Calculations on the surface reaction SiH2Cl2* → SiH2Cl* + Cl* on silicon-terminated NbSi2(10-12) precovered with 3.9 N(CH3)2/nm² (lateral cell area: 1.53 nm²) with harmonic transition-state theory on optB88-vdW//rev-vdW-DF2 (remark: the same calculation in rev-vdW-DF2 missed its lab check on clean surfaces' barriers; an adsorbed state may be short-lived; it may split as it lands; the barrier may be far too high, as the path may not begin at the reactant's lowest pose; the layer rearranges into a higher form than its reference, and a lower one may exist; getting through the layer probably has a higher barrier; the saddle is mainly another motion than the bond's breaking; further bonds break past the saddle) yield a log10 of the forward rate coefficient in s⁻¹ at 200 °C of 5.6, a log10 of the forward rate coefficient in s⁻¹ at 300 °C of 6.7 and a log10 of the forward rate coefficient in s⁻¹ at 400 °C of 7.5.
With harmonic transition-state theory on rev-vdW-DF2, we obtain for the surface reaction MoI* + H* → Mo* + HI* on the Si-terminated Mo5Si3(110) surface (remark: this method missed its lab check on barriers; the path's real top is probably higher; only an estimate, as no saddle converged) a log10 k_fwd (s⁻¹ per site, unit coverages) at 200 °C of -16.0, a log10 k_fwd (s⁻¹ per site, unit coverages) at 300 °C of -10.9, a log10 k_fwd (s⁻¹ per site, unit coverages) at 400 °C of -7.2 and a log10 kb (s⁻¹ per site, unit coverages) at 300 °C of 11.3.
Calculations on CH2C(CH)NH* → CH2C(CH)N* + H* on θ-CuAl2(101) (Al/Cu-terminated) with harmonic transition-state theory on optB88-vdW//rev-vdW-DF2 (remark: the same calculation in rev-vdW-DF2 missed its lab check on barriers; a pose that displaces a surface atom is lower) yield a log10 of the forward rate coefficient in s⁻¹ at 200 °C of 3.5, a log10 of the forward rate coefficient in s⁻¹ at 300 °C of 5.2 and a log10 of the forward rate coefficient in s⁻¹ at 400 °C of 6.3.
Calculations on the bond scission of adsorbed CHC(CF3)O that gives CC(CF3)O* and H* on iridium (100) with harmonic transition-state theory on r²SCAN+rVV10//rev-vdW-DF2 (remark: the same calculation in rev-vdW-DF2 missed its lab check on barriers) yield a log10 of the forward rate coefficient in s⁻¹ at 200 °C of 3.7, a log10 of the forward rate coefficient in s⁻¹ at 300 °C of 5.4, a log10 of the forward rate coefficient in s⁻¹ at 400 °C of 6.6 and a log10 kb (s⁻¹ per site, unit coverages) at 300 °C of 6.1.
Calculations on the reaction C2H6* → 2 CH3* on Al/Cu-terminated η2-CuAl(001) (axes b < c < a) with harmonic transition-state theory on r²SCAN+rVV10//rev-vdW-DF2 (remark: the same calculation in rev-vdW-DF2 missed its lab check on barriers) yield a log10 of the forward rate coefficient in s⁻¹ at 200 °C of -10.5, a log10 of the forward rate coefficient in s⁻¹ at 300 °C of -6.3, a log10 of the forward rate coefficient in s⁻¹ at 400 °C of -3.4, a log10 kb (s⁻¹ per site, unit coverages) at 300 °C of -11.0 and a log10 γ at 300 °C, γ = reaction probability per gas-surface collision of -18.1.
With harmonic transition-state theory on r²SCAN+rVV10//rev-vdW-DF2, we obtain for dissociation of adsorbed SiH2OH into adsorbed SiH2 and OH on the (110) surface of tetragonal MoSi2, Mo/Si-terminated (remark: the same calculation in rev-vdW-DF2 missed its lab check on barriers) a log10 of the forward rate coefficient in s⁻¹ at 200 °C of 4.2, a log10 of the forward rate coefficient in s⁻¹ at 300 °C of 5.6, a log10 of the forward rate coefficient in s⁻¹ at 400 °C of 6.5 and a log10 kb (s⁻¹ per site, unit coverages) at 300 °C of 4.9.
Calculations on the reaction Ni(cyclo[C(CHCH3)CHCHCHCH])(EtCp)* → Ni(EtCp)* + cyclo[C(CHCH3)CHCHCHCH]* on Al-terminated Ni2Al3(10-11) with harmonic transition-state theory on RPBE//rev-vdW-DF2 yield a log10 of the forward rate coefficient in s⁻¹ at 200 °C of 9.2, a log10 of the forward rate coefficient in s⁻¹ at 300 °C of 9.8, a log10 of the forward rate coefficient in s⁻¹ at 400 °C of 10.3 and a log10 kb (s⁻¹ per site, unit coverages) at 300 °C of 0.4.
Calculations on the reaction Me-amd* → CH3NC(CH3)NCH2* + H* on Ru(10-15) precovered with 23.6 B per nm² (1.35 nm² cell, Me-amd: N,N'-dimethylacetamidinate) with harmonic transition-state theory on r²SCAN+rVV10//rev-vdW-DF2 (remark: the same calculation in rev-vdW-DF2 missed its lab check on clean surfaces' barriers; the surface itself rearranges; the layer rearranges into a higher form than its reference, and a lower one may exist; the barrier may be far too high, as the path may not begin at the reactant's lowest pose; the search may have missed a lower arrangement of the layer; the barrier may be too low, as DFT didn't follow the whole path) yield a log10 of the forward rate coefficient in s⁻¹ at 200 °C of -0.1, a log10 of the forward rate coefficient in s⁻¹ at 300 °C of 2.1 and a log10 of the forward rate coefficient in s⁻¹ at 400 °C of 3.6.
Calculations on the elementary step *SiHI2 → *SiI2 + *H on the Si/Ti-terminated (131) facet of TiSi2 (C54 structure, a < b < c) with harmonic transition-state theory on r²SCAN+rVV10//rev-vdW-DF2 (remark: the same calculation in rev-vdW-DF2 missed its lab check on barriers; a lower path, on which other bonds change too, may exist) yield a log10 of the forward rate coefficient in s⁻¹ at 200 °C of 0.7, a log10 of the forward rate coefficient in s⁻¹ at 300 °C of 2.9, a log10 of the forward rate coefficient in s⁻¹ at 400 °C of 4.5 and a log10 kb (s⁻¹ per site, unit coverages) at 300 °C of 7.1.
Calculations on the reaction RhF6* → RhF5* + F* on Si-terminated MnP-type RhSi(011) (axes b < a < c) precovered with 7.6 I per nm² (1.58 nm² cell) with harmonic transition-state theory on rev-vdW-DF2 (remark: this method missed its lab check on clean surfaces' barriers; the layer rearranges into a higher form than its reference, and a lower one may exist; may be too fast, as any rise to the separated fragments isn't counted) yield a log10 of the forward rate coefficient in s⁻¹ at 200 °C of 9.8, a log10 of the forward rate coefficient in s⁻¹ at 300 °C of 10.2 and a log10 of the forward rate coefficient in s⁻¹ at 400 °C of 10.6.
With harmonic transition-state theory on optB88-vdW//rev-vdW-DF2, we obtain for bond scission in SiF4* yielding SiF3* + F* on Si-terminated HfSi(210) (axes chosen so that b < c < a) (remark: the same calculation in rev-vdW-DF2 missed its lab check on barriers; DFT didn't follow the whole path) a log10 of the forward rate coefficient in s⁻¹ at 200 °C of 10.4, a log10 of the forward rate coefficient in s⁻¹ at 300 °C of 10.6, a log10 of the forward rate coefficient in s⁻¹ at 400 °C of 10.8, a log10 kb (s⁻¹ per site, unit coverages) at 300 °C of 1.7 and a log10 γ at 300 °C, γ = reaction probability per gas-surface collision of -0.9.
With harmonic transition-state theory on rev-vdW-DF2, we obtain for the reaction ZrF4* + H* → ZrF3* + HF* on Al-terminated D023-ZrAl3(110) (remark: this method missed its lab check on barriers; a lower minimum lies just before the saddle) a log10 k_fwd (s⁻¹ per site, unit coverages) at 200 °C of -18.4, a log10 k_fwd (s⁻¹ per site, unit coverages) at 300 °C of -12.6 and a log10 k_fwd (s⁻¹ per site, unit coverages) at 400 °C of -8.6.